First-principles data

r²SCAN+D3(BJ) gives monoclinic silica (SiO₂) in P2₁, monoclinic (remark: doubtful) a hole mass (harmonic mean over directions) of 2.553 m_e.